Crystal & Case & Functional & Remark & Result \\
\hline
Si(110) surface with all other surface sites capped by H & reaction Si2H6(g) → Si2H5* + H* (dissociative adsorption) at two bonded surface atoms (bare Si and bare Si), 1.25 nm² supercell & transition-state theory on HSE06-D3(BJ)//r²SCAN+rVV10 with a ωB97M-V cluster correction & r2SCAN+rVV10 missed its lab check on barriers & log rate (base 10, s⁻¹ per free site) with the gas at 1 Torr as the initial state, at 400 °C 2.1; log rate (base 10, s⁻¹ per free site) with the gas at 1 Torr as the initial state, at 600 °C 2.0; log rate (base 10, s⁻¹ per free site) with the gas at 1 Torr as the initial state, at 800 °C 2.0; log rate (base 10, s⁻¹ per free site) with the gas at 1 Torr as the initial state, at 1000 °C 2.0; log10 k$_{ads}$→TS (k in s⁻¹) at 400 °C 9.2; log10 k$_{ads}$→TS (k in s⁻¹) at 600 °C 9.9 \\
low-cristobalite SiO$_{2}$(101) with 4.9 single silanol groups per square nanometre & reaction O-AlMe2* + H → O-AlMe(CH2)* + H2 (hydrogen abstraction by a radical; following O-H* + AlMe3 → O-AlMe2* + CH4; the grafted Al is bonded to one O and one OH of the surface), 1.63 nm² supercell & transition-state theory on HSE06-D3(BJ)//r²SCAN+rVV10 & not checked against measurements & log rate (base 10, s⁻¹ per free site) with the gas at 1 Torr as the initial state, at 100 °C 2.5; log rate (base 10, s⁻¹ per free site) with the gas at 1 Torr as the initial state, at 200 °C 3.1; log rate (base 10, s⁻¹ per free site) with the gas at 1 Torr as the initial state, at 300 °C 3.4; log rate (base 10, s⁻¹ per free site) with the gas at 1 Torr as the initial state, at 400 °C 3.7 \\